Simulation summary

A surface Cu atom (bonded to O, and to Cl of the adsorbate; 0.6 Å below the adsorbate-free surface's top heavy atom) beside reacted HCl (split into Cl (on Cu) and H (on O)) on clean Cu2O(111) surface (0.81 nm⁻² coverage) was studied in PBEsol ΔSCF on r²SCAN+rVV10 geometries (remark: its lab check passed, but had no case like this; another termination may be more stable; the surface is metastable, as it has a lower form; includes a rearrangement of the slab; other products may be lower; less sure for a transition metal in a compound), where its core-level Cu 2p3/2 binding-energy shift (relative to the substrate's own line) equals 0.24 eV.